First-principles data

| compound | system | method | remark | formation energy (charge -1) [eV] |
|---|---|---|---|---|
| C on Hf's site near the interface of monoclinic HfO2(001) on amorphous SiO2 | 0.4 Å into the monoclinic HfO2 from interface 2, at a site bonded to 7 O, Fermi level at the VBM of monoclinic HfO2, against graphite and hcp Hf | HISS | one site in one model; a hybrid's energy for a metal is a doubtful reference; not checked against measurements | 14.32 |